First-principles data

formula; symmetry; case; theory; average outward movement of the atoms coordinating the defect site [Å]; greatest distance moved by any host atom [Å]
GeSi2N4; P21/m; neutral N vacancy (site 3 of 4), 28-atom cell; PBEsol; -0.092; 0.202
copper zinc hafnium sulfide (Cu₂ZnHfS₄); I4̄; neutral Cu on the Hf site, supercell of 32 atoms; PBEsol; -0.142; 0.152
Mo₂SSe₇W₂; P3m1; neutral W on the Mo site (site 2 of 2), supercell of 36 atoms; PBE+D3(BJ); 0.004; 0.004
Ge₂S₃Sb₆SnTe₉; Cm; neutral Te on the Sb site (site 2 of 4), supercell of 42 atoms; r²SCAN+rVV10; 0.063; 0.303
1T-TiSe2; P-3m1; neutral Ti vacancy, 27-atom cell; PBE+D3(BJ); -0.066; 0.091
magnesium cadmium zinc oxide (Mg₂CdZn₃O₆); Cm; neutral Cd on the Mg site (site 1 of 2), supercell of 24 atoms; PBE; 0.174; 0.202
Ca2Al3As3; P4mm; neutral Al vacancy (10-fold site), 32-atom cell; PBEsol; 0.053; 0.498
intermetallic RuCoAl₂; Fm3̄m; neutral Al monovacancy, supercell of 32 atoms; PBEsol; -0.048; 0.108
barium cadmium fluoride (Ba₃CdF₈); Pm; neutral Ba monovacancy (site 1 of 3), supercell of 24 atoms; PBEsol; 0.219; 0.365
indium monochloride; Cmcm; neutral Cl monovacancy, supercell of 24 atoms; PBEsol; -0.244; 0.504
intermetallic Mg₂Cu₃Zn; R3̄m; neutral Cu monovacancy, supercell of 24 atoms; PBE; -0.048; 0.095
LiN₃Si₂; Cmc2₁; neutral Si monovacancy, supercell of 36 atoms; r2SCAN; 0.161; 0.268
magnesium zinc selenide (MgZn₂Se₃); P3m1; neutral Mg monovacancy, supercell of 24 atoms; r2SCAN; -0.102; 0.108
intermetallic CoAg₂Al₃; P3m1; neutral Co on the Ag site (next to 6 Ag, 3 Al and 3 Co), supercell of 24 atoms; PBEsol; -0.089; 0.266
titanium tungsten silicide (TiWSi₄); F222; neutral Ti monovacancy, supercell of 36 atoms; PBEsol; -0.047; 0.151
2H-AgCoO2; P63/mmc; neutral O vacancy, 32-atom cell; PBEsol; -0.203; 0.629
hafnium zirconium titanium oxide (HfZr₂TiO₈); I4̄; neutral Zr monovacancy (4-fold site), supercell of 24 atoms; PBE; 0.549; 1.278
Ir₃Se₄Te₄; P1̄; neutral Ir on the Te site (site 2 of 2), supercell of 33 atoms; PBEsol; -0.123; 0.336
scandium niobium carbide (ScNbC₂); R3̄m; neutral Sc monovacancy, biaxially strained by +1% in the (0001) plane ({111} in cubic notation), cell of 28 atoms; PBEsol; 0.062; 0.065
C₂GeSi₂Sn; P3m1; neutral Ge monovacancy, supercell of 24 atoms; PBEsol; -0.401; 0.498
magnesium tin zinc oxide (MgSn₃Zn₂O₆); Pm; neutral O monovacancy (next to 3 Sn and 1 Zn), supercell of 24 atoms; PBE+D3(BJ); 0.122; 0.308
CuAu-ordered InAlAs2; P-4m2; neutral As vacancy, 32-atom cell; PBE; -0.115; 0.558
GeHfO₈Ti₂; P2/m; neutral Ge on the Ti site, supercell of 24 atoms; PBE; -0.040; 0.071
GeN₈Si₄Sn; R3m; neutral N monovacancy (next to 3 Si and 1 Sn), supercell of 28 atoms; PBE; -0.011; 0.545